Within DFT-LDA, a Mo₃GeSi₅(010) slab (space group No. 44) (film thickness 19.3 Å) is found to have a density of states within about 0.2 eV of the Fermi level of 0.339 states/eV per atom. Within PBEsol+DMFT, a TiBiSe₂(112̄0) slab (space group No. 187) (film thickness 3.5 Å) is found to have a largest lasting moment of a d shell in the paramagnet of 0.638 μB, a largest instantaneous moment of a d shell of 1.623 μB and a mass enhancement of the quasiparticles of 1.459. a SrMgPdGe₂(100) slab (space group No. 119) (film thickness 6.4 Å) was studied in HSE06 hybrid DFT (remark: doubtful), where its density of states within about 0.2 eV of the Fermi level equals 0.378 states/eV per atom. The Co_Ru defect (site 2 of 2) in Ru₂Si (space group No. 62) (1/16 substitution) was studied in DFT (PBEsol), where its substitution energy equals -0.01 eV. Within r2SCAN meta-GGA, a Sc₃AsS₂(101̄0) slab (space group No. 164) (film thickness 6.4 Å) is found to have a mean distance to the nearest neighbour of 2.505 Å, a distance between the film's outermost nuclei of 5.344 Å and a shortest distance between two atoms of 2.455 Å. The (010) surface of Au2ZnAl2 (space group Pmmn) (8.7 Å film) was studied in HSE06 hybrid DFT (remark: doubtful: it includes the strain energy of another functional's geometry), where its surface energy equals 1.06 J/m2. Within DFT (PBEsol), LaNi₄In₆ (space group No. 121) is found to have a lowest optical phonon at the zone centre (negative if imaginary) of 47.84 cm⁻¹. a CdGe₂O₅(100) slab (space group No. 2) (film thickness 9.7 Å) was studied in rVV10, where its ionization potential equals 6.92 eV.